Computed values

| crystal | space group | case | theory | result |
|---|---|---|---|---|
| Ti3TaSi4 | Pmmm | - | DFT (r2SCAN) | density ρ 6.129 g/cm³; mean nearest-neighbor separation 2.595 angstrom; unit-cell parameter a 3.580 angstrom; cell length b 4.378 angstrom; lattice parameter c 7.552 angstrom; average nearest-neighbor distance at the 12-coordinate Ta site 2.782 angstrom |
| SnGe5N8 | F-43m | -0.8% uniaxial strain along [001] | DFT-PBE | density ρ 6.519 g/cm³; mean nearest-neighbor separation 1.981 angstrom; smallest first-neighbour distance of tin 2.036 angstrom; maximum first-shell Sn–neighbour separation r_max 2.036 angstrom; mean transverse strain ε_trans 0.267 % |